crystal	functional	result
rhombohedral Ni3Se2 (10-11) deposited on cubic BaSnO3 (100)	r²SCAN+rVV10	shortest nearest-neighbor distance across the interface 2.05 angstrom; interface dipole 0.160 eV
fcc Au (110) deposited on cubic BaSnO3 (110), fit 2	r²SCAN+rVV10	shortest nearest-neighbor distance across the interface 2.07 angstrom; interface dipole -0.174 eV
cubic Mg3NF3 (100) deposited on monoclinic Ga2O3 (100)	r²SCAN+rVV10	W_sep 1.92 J m-2; shortest nearest-neighbor distance across the interface 2.00 angstrom; interface dipole -0.533 eV
cubic KCl (100)/cubic CdTe (110) junction	r²SCAN+rVV10 with HSE06 band edges	valence-band edge of KCl above that of CdTe -2.82 eV; conduction-band edge of KCl above that of CdTe 2.48 eV